{"formula": "Mo3NH3", "sg": "P-3m1", "case": "(0001) slab", "xc": "RPBE", "adsorption energy of atomic hydrogen at the GGA-RPBE level [eV]": -0.72, "DFT-RPBE adsorption energy of atomic hydrogen minus that of OH [eV]": -1.65}
{"formula": "FeCo5Al4", "sg": "P4/mmm", "case": "(110) surface", "xc": "RPBE", "adsorption energy of atomic hydrogen at the GGA-RPBE level [eV]": -0.58, "*OH adsorption energy ΔE from RPBE [eV]": -0.42, "DFT-RPBE adsorption energy of atomic hydrogen minus that of OH [eV]": -0.16}
{"formula": "Ni2SnSb", "sg": "P-6m2", "case": "(10-10) slab", "xc": "RPBE", "adsorption energy of atomic hydrogen at the GGA-RPBE level [eV]": -0.31}
{"formula": "MgZn2O3", "sg": "P31m", "case": "(10-10) slab", "xc": "RPBE", "adsorption energy of atomic hydrogen at the GGA-RPBE level [eV]": 0.54}
{"formula": "Cu18Ni4Te15", "sg": "P4mm", "case": "(001) slab, slab: large", "xc": "RPBE", "remark": "relaxed again to a volume 8% larger than its try's", "adsorption energy of atomic hydrogen at the GGA-RPBE level [eV]": 0.29, "adsorption energy of atomic sulfur at the GGA-RPBE level [eV]": -0.90, "hydrogen adsorption energy minus sulfur adsorption energy calculated with the RPBE functional [eV]": 1.19}
{"formula": "WN", "sg": "Pm-3m", "case": "(100) surface", "xc": "RPBE", "adsorption energy of atomic hydrogen at the GGA-RPBE level [eV]": -0.17, "*OH adsorption energy ΔE from RPBE [eV]": -0.54, "DFT-RPBE adsorption energy of atomic hydrogen minus that of OH [eV]": 0.37}
{"formula": "Ni3SnBi2", "sg": "P6_3/mmc", "case": "(0001) slab, slab: large", "xc": "RPBE", "adsorption energy of atomic hydrogen at the GGA-RPBE level [eV]": 0.16}
{"formula": "CaCo2Pt10Sn3", "sg": "P4/mmm", "case": "(114) slab", "xc": "RPBE", "adsorption energy of atomic hydrogen at the GGA-RPBE level [eV]": -0.58, "*OH adsorption energy ΔE from RPBE [eV]": -0.04, "DFT-RPBE adsorption energy of atomic hydrogen minus that of OH [eV]": -0.54}
{"formula": "HfTi4N5", "sg": "I4/mmm", "case": "slab: large", "xc": "RPBE", "adsorption energy of atomic hydrogen at the GGA-RPBE level [eV]": -0.11}
{"formula": "ScTiCo2Si2", "sg": "P21/m", "case": "(101) surface", "xc": "RPBE", "adsorption energy of atomic hydrogen at the GGA-RPBE level [eV]": -0.86, "*NH2 adsorption energy ΔE from RPBE [eV]": -1.00, "DFT-RPBE adsorption energy of atomic hydrogen minus that of NH2 [eV]": 0.13}
{"formula": "Chevrel-phase MgMo3Se4", "sg": "P-1", "case": "(100) slab", "xc": "RPBE", "remark": "relaxed again to a volume 8% larger than its try's", "adsorption energy of atomic hydrogen at the GGA-RPBE level [eV]": 0.76}
{"formula": "1T-titanium ditelluride", "case": "(0001) slab", "xc": "RPBE", "adsorption energy of atomic hydrogen at the GGA-RPBE level [eV]": 0.87}